Simulation summary

Q: What does HSE06 give for K$_{2}$Y$_{2}$GeTe$_{5}$ (space group R3m, rhombohedral)?
A: The theoretical band-gap energy is 1.78 eV.

Q: What does HSE06 give for ScTh2PS4 (space group Pbam)?
A: The theoretical band-gap energy is 0.00 eV.

Q: What does HSE06 give for PbLuO$_{2}$F (space group Pnma, orthorhombic)?
A: The theoretical band-gap energy is 3.82 eV.

Q: What does r2SCAN give for orthorhombic YNiO$_{3}$ perovskite?
A: The theoretical band-gap energy is 0.22 eV.